Calculated properties

Q: What does r2SCAN+rVV10 give for a short-circuited SrVO₃(001)/wurtzite GaN(0001)/SrVO₃(001) capacitor with VO₂-terminated electrodes (abrupt single-domain model, 8 cation planes across the film, cubic perovskite SrVO₃ lattice-matched to the film by strain) (remark: the same calculation in HSE06 missed its lab check; an electrode reconstructed; sensitive to spin; a band edge is near the Fermi level in r2SCAN+rVV10, so carriers may spill into the film; in GaN, electron barriers came out too high and hole barriers too low)?
A: The electron Schottky barrier height with polarization pointing away from the interface is 1.47 eV, the electron SBH at the interface on the head side of the polarization vector is -0.11 eV, the hole injection barrier at the electrode from which the polarization points away is 0.86 eV and the Schottky barrier for holes Φ_Bp (P toward the contact) is 2.44 eV.

Task: estimate the LDA on r2SCAN+rVV10 geometries result for a RuAl(110)/Pca2_1-Hf₀.₅Zr₀.₅O₂(001)/RuAl(110) heterostructure under short-circuit boundary conditions (8 cation planes thick, ordered alloy, CsCl-type RuAl strained to fit the film, abrupt single-domain model, polarization counted from cubic fluorite, with 1 O removed for each outermost cation at its top interface, polarized away from the top interface) (remark: the same calculation in HSE06 missed its lab check).
Answer: electron Schottky barrier height with polarization pointing away from the interface 1.18 eV, electron SBH at the interface on the head side of the polarization vector 1.46 eV, hole injection barrier at the electrode from which the polarization points away 2.83 eV and Schottky barrier for holes Φ_Bp (P toward the contact) 2.56 eV

Task: estimate the HSE06 band edges on the r2SCAN+rVV10 line-up result for a shorted capacitor of polar (Pca21) Hf0.5Zr0.5O2 (001) between Mo(110) electrodes (8 cation planes thick, ordered alloy, bcc Mo strained to fit the film, abrupt single-domain model, polarization counted from cubic fluorite, with Mo in place of all the outermost cations and 1 O added for each outermost cation at its top interface, polarized toward the top interface) (remark: this method missed its lab check).
Answer: electron Schottky barrier height with polarization pointing away from the interface 2.07 eV, electron SBH at the interface on the head side of the polarization vector 2.78 eV, hole injection barrier at the electrode from which the polarization points away 3.72 eV and Schottky barrier for holes Φ_Bp (P toward the contact) 3.01 eV

Q: What does RPBE on r2SCAN+rVV10 geometries give for a short-circuited metal/ferroelectric/metal stack of wurtzite Al₀.₆₇Sc₀.₃₃N (0001) on Pt(111), topped by W(110) (8 cation planes thick, ordered alloy with zigzag chains of the rarer cation, fcc Pt and bcc W strained to fit the film, abrupt single-domain model, polarized away from the top interface) (remark: the same calculation in HSE06 missed its lab check; an electrode reconstructed)?
A: The electron Schottky barrier height with polarization pointing away from the interface is 0.88 eV, the electron SBH at the interface on the head side of the polarization vector is 2.00 eV, the hole injection barrier at the electrode from which the polarization points away is 2.18 eV and the Schottky barrier for holes Φ_Bp (P toward the contact) is 1.06 eV.

Q: What does HSE06 band edges on the r2SCAN+rVV10 line-up give for a short-circuited TiN(111)/HfO₂(001)/TiN(111) capacitor with a polar Pca2_1 film and Ti-terminated electrodes (8 cation planes thick, rock-salt TiN strained to fit the film, abrupt single-domain model, polarization counted from cubic fluorite, with 1 O added for each outermost cation at its top interface, polarized toward the top interface) (remark: this method missed its lab check)?
A: The electron Schottky barrier height with polarization pointing away from the interface is 1.53 eV, the electron SBH at the interface on the head side of the polarization vector is 1.24 eV, the hole injection barrier at the electrode from which the polarization points away is 4.60 eV and the Schottky barrier for holes Φ_Bp (P toward the contact) is 4.89 eV.

Q: What does LDA on r2SCAN+rVV10 geometries give for a shorted capacitor of tetragonal (P42/nmc) Hf0.5Zr0.5O2 (100) between Pt(110) electrodes (8 cation planes thick, ordered alloy, clamped to the polar phase's lattice, pseudocubic indices, fourfold axis in the plane along the polar phase's long axis, fcc Pt strained to fit the film, abrupt single-domain model) (remark: the same calculation in HSE06 missed its lab check; the electrode is strained by up to 5.7%; an electrode reconstructed)?
A: The electron barrier height averaged over both interfaces is 1.85 eV and the hole injection barrier averaged over the top and bottom electrodes is 2.26 eV.

Q: What does HSE06 band edges on the r2SCAN+rVV10 line-up give for a short-circuited HfN(111)/Hf₀.₅Zr₀.₅O₂(001)/HfN(111) capacitor with a polar Pca2_1 film and Hf-terminated electrodes (abrupt monodomain MFM stack, ordered alloy of 8 cation layers, rs-HfN strained to the ferroelectric's lattice, P with respect to cubic fluorite) (remark: this method missed its lab check; the electrode is strained by up to 5.3%; the film became distorted at an interface)?
A: The electron SBH at the interface on the head side of the polarization vector is 0.83 eV.

Task: estimate the r2SCAN+rVV10 result for t-Hf₀.₅Zr₀.₅O₂(100) (space group P42/nmc) between Ta-terminated TaN(111) electrodes in short circuit (8 cation planes thick, ordered alloy, clamped to the polar phase's lattice, pseudocubic indices, fourfold axis in the plane along the polar phase's long axis, rock-salt TaN strained to fit the film, abrupt single-domain model) (remark: the same calculation in HSE06 missed its lab check; some inner layers became distorted; an electrode reconstructed; rough, as the potential in the film isn't linear).
Answer: electron barrier height averaged over both interfaces 0.49 eV and hole injection barrier averaged over the top and bottom electrodes 4.22 eV

Q: What does RPBE on r2SCAN+rVV10 geometries give for a short-circuited Ir(111)/Hf₀.₅Zr₀.₅O₂(111)/Ir(111) capacitor with the film in the ferroelectric Pca2_1 phase (6 cation planes thick, ordered alloy, fcc Ir strained to fit the film, abrupt single-domain model, polarization counted from cubic fluorite, with 1/2 O added for each outermost cation at its top interface, polarized toward the top interface) (remark: the same calculation in HSE06 missed its lab check)?
A: The electron Schottky barrier height with polarization pointing away from the interface is 1.96 eV, the electron SBH at the interface on the head side of the polarization vector is 2.35 eV, the hole injection barrier at the electrode from which the polarization points away is 2.19 eV and the Schottky barrier for holes Φ_Bp (P toward the contact) is 1.80 eV.

Task: estimate the r2SCAN+rVV10 result for a short-circuited TiN(111)/Hf₀.₅Zr₀.₅O₂(001)/TiN(111) capacitor with a polar Pca2_1 film and Ti-terminated electrodes (8 cation planes thick, ordered alloy, at +1% biaxial strain, rock-salt TiN strained to fit the film, abrupt single-domain model, polarization counted from cubic fluorite) (remark: the same calculation in HSE06 missed its lab check).
Answer: electron Schottky barrier height with polarization pointing away from the interface 0.80 eV, electron SBH at the interface on the head side of the polarization vector 0.69 eV, hole injection barrier at the electrode from which the polarization points away 3.81 eV and Schottky barrier for holes Φ_Bp (P toward the contact) 3.91 eV

Q: What does RPBE on r2SCAN+rVV10 geometries give for the short-circuited Cu/PbZr₀.₅Ti₀.₅O₃/Cu heterostructure (tetragonal P4mm film, all layers (001)-oriented) (16 cation planes thick, ending in (Zr,Ti)O2 below and PbO above, ordered alloy, fcc Cu strained to fit the film, single domain, polarized away from the top interface) (remark: the same calculation in HSE06 missed its lab check; an interface reacted; a band edge may be pinned at the Fermi level)?
A: The electron Schottky barrier height with polarization pointing away from the interface is 0.86 eV, the electron SBH at the interface on the head side of the polarization vector is 0.22 eV, the hole injection barrier at the electrode from which the polarization points away is 1.63 eV and the Schottky barrier for holes Φ_Bp (P toward the contact) is 2.27 eV.

Q: What does LDA on r2SCAN+rVV10 geometries give for a wurtzite-phase Al₀.₆₇Sc₀.₃₃N (0001) layer between two grounded Ti-terminated TiN (111) contacts (8 cation planes thick, ordered alloy with zigzag chains of the rarer cation, rock-salt TiN strained to fit the film, abrupt single-domain model, with Al in place of all the outermost cations at its top interface, polarized away from the top interface) (remark: the same calculation in HSE06 missed its lab check; the electrode is strained by up to 5.6%)?
A: The electron Schottky barrier height with polarization pointing away from the interface is 0.46 eV, the electron SBH at the interface on the head side of the polarization vector is 1.49 eV, the hole injection barrier at the electrode from which the polarization points away is 2.50 eV and the Schottky barrier for holes Φ_Bp (P toward the contact) is 1.48 eV.

Q: What does PBEsol with a finer k-mesh on r2SCAN+rVV10 geometries give for a shorted capacitor of wurtzite Al0.67Sc0.33N (0001) between W(110) electrodes (8 cation planes thick, ordered alloy with zigzag chains of the rarer cation, bcc W strained to fit the film, abrupt single-domain model, with 1/3 N added for each outermost cation at its top interface, polarized toward the top interface) (remark: the same calculation in HSE06 missed its lab check)?
A: The electron Schottky barrier height with polarization pointing away from the interface is 0.73 eV, the electron SBH at the interface on the head side of the polarization vector is 1.32 eV, the hole injection barrier at the electrode from which the polarization points away is 2.13 eV and the Schottky barrier for holes Φ_Bp (P toward the contact) is 1.54 eV.

Task: estimate the r2SCAN+rVV10 result for a shorted capacitor of wurtzite Al0.67Sc0.33N (0001) between Au(001) electrodes (8 cation planes thick, ordered alloy with zigzag chains of the rarer cation, fcc Au strained to fit the film, abrupt single-domain model) (remark: the same calculation in HSE06 missed its lab check).
Answer: electron Schottky barrier height with polarization pointing away from the interface 2.02 eV, electron SBH at the interface on the head side of the polarization vector 1.41 eV, hole injection barrier at the electrode from which the polarization points away 1.07 eV and Schottky barrier for holes Φ_Bp (P toward the contact) 1.68 eV

Q: What does r2SCAN+rVV10 give for the short-circuited Cu/PbTiO₃/Cu heterostructure (tetragonal P4mm film, all layers (001)-oriented) (film thickness 17 cation layers, ending in TiO₂, Cu (fcc) electrodes matched to the film's in-plane lattice, ideal abrupt monodomain model) (remark: the same calculation in HSE06 missed its lab check; the electrode is strained by up to 8.7%; carriers spilled into the film in r2SCAN+rVV10, so barriers and fields reflect a pinned band edge, not the interface)?
A: The electron Schottky barrier height with polarization pointing away from the interface is 0.56 eV, the electron SBH at the interface on the head side of the polarization vector is -0.48 eV, the hole injection barrier at the electrode from which the polarization points away is 1.40 eV and the Schottky barrier for holes Φ_Bp (P toward the contact) is 2.44 eV.

Q: What does PBEsol with a finer k-mesh on r2SCAN+rVV10 geometries give for a PbZr₀.₅Ti₀.₅O₃(001) thin-film capacitor (polar tetragonal P4mm phase) with O-terminated IrO₂(101) electrodes at zero bias (short circuit) (11 cation planes thick, ending in PbO, ordered alloy, rutile IrO2 strained to fit the film, single domain) (remark: the same calculation in HSE06 missed its lab check; the electrode is strained by up to 5.9%; an interface reacted)?
A: The electron Schottky barrier height with polarization pointing away from the interface is 1.44 eV, the electron SBH at the interface on the head side of the polarization vector is 1.02 eV, the hole injection barrier at the electrode from which the polarization points away is 0.96 eV and the Schottky barrier for holes Φ_Bp (P toward the contact) is 1.38 eV.